DFT results

## L-antimony(III) oxide fluoride
r²SCAN+D4 results
energy of formation: -1.93 eV per atom

## Mg6P3N [#206]
r2SCAN results
energy of formation: -0.74 eV per atom

## Cd(ClO4)2 [#164]
optB86b-vdW results
energy of formation: -0.15 eV per atom

## RuIr2ZnGa2Ge2 [#34]
r2SCAN results
energy of formation: -0.37 eV per atom

## Zn4Ge3Se10 [#122]
r²SCAN+rVV10 results
energy of formation: -0.53 eV per atom

## BaRe2C2 [#139]
r2SCAN results
energy of formation: 0.24 eV per atom

## HfZrCu [#69]
r2SCAN results
energy of formation: -0.11 eV per atom

## gold(III) oxide chloride [#148]
HSE06+D3 results
energy of formation: -0.09 eV per atom

## VOs3B8 [#194]
r2SCAN results
energy of formation: -0.39 eV per atom

## Ti2NbB6 [#166]
r2SCAN results
energy of formation: -1.02 eV per atom

## skutterudite Ge3Ir2Se3
r2SCAN results
energy of formation: -0.52 eV per atom

## La5Ru4As2P2O6 [I4/mmm]
r2SCAN results
energy of formation: -2.37 eV per atom

## SO2 [Aea2]
HSE06+D3 results
energy of formation: -1.00 eV per atom

## Dy6Ga3Sn7 [P-6]
r2SCAN results
energy of formation: -0.70 eV per atom

## Sc2OS [#164]
r2SCAN results
energy of formation: -2.59 eV per atom

## LaSiTe3 [#148]
HSE06 results
energy of formation: -0.95 eV per atom

## AgScV2Te4 [#10]
r2SCAN results
energy of formation: -0.76 eV per atom

## Ag3Cu3Ta2Te8 [#160]
r2SCAN results
energy of formation: -0.29 eV per atom

## YBeTaO5 [#15]
r²SCANh results
energy of formation: -3.34 eV per atom

## Al7O3(PO4)5 [P1]
r2SCAN results
energy of formation: -2.88 eV per atom

## BaMgNi2O6 [#148]
r2SCAN results
energy of formation: -1.84 eV per atom

## MgVO2 [Fd-3m]
r²SCAN+U results
energy of formation: -2.59 eV per atom

## InAsTe3 [#12]
r²SCAN+rVV10 results
energy of formation: -0.18 eV per atom

## Cs3Na2TlV2O8 [#6]
r2SCAN results
energy of formation: -2.26 eV per atom